First-principles data

compound & space group & system & theory & remark & result \\
\hline
ScSbSe2Te & - & two-dimensional structure & DFT (PBE) & without LO-TO splitting & highest phonon wavenumber at q = 0 (without LO–TO splitting) 251 cm⁻¹ \\
HgZnSSe & R3m & +1.5% biaxial strain in the (0001) plane & Stillinger-Weber (force field) & - & energy difference ΔE with respect to the unstrained lattice 4.127 meV/atom; mean in-plane normal stress in the tension-positive convention 1.829 GPa \\
NaBeSb & P63/mmc & (0001)-plane biaxial strain: -0.8% & SevenNet-0+D3(BJ) (machine-learned potential) & without LO-TO splitting & highest phonon wavenumber at q = 0 (without LO–TO splitting) 404 cm⁻¹ \\
NaGa2 & I4/mmm & - & PW91 & - & enthalpy of formation -0.09 eV/atom \\
Co2RhNiP2 & P-62m & external pressure of 5 GPa & vdW-DF-cx & doubtful & DOS within ~0.4 eV of E_F 0.805 states/eV per atom; spin polarization near E_F -14.01 % \\
ordered Sn0.5Si2Ge1.5C & Cm & (001)-plane biaxial strain: -2% & GFN1-xTB (tight binding) & - & computed band-gap energy 0.00 eV \\
TiVSi2 & Immm & +3% strain applied along the [001] axis & DFT (PBEsol) & - & mean atomic volume 13.4 Å³ per atom \\
Al4P3As & Pm & -1.5% biaxial strain in the (100) plane & DFT (PBEsol) & - & maximum first-shell bond length around aluminum 2.438 Å; relative change in the (100) interplanar spacing 1.092 % \\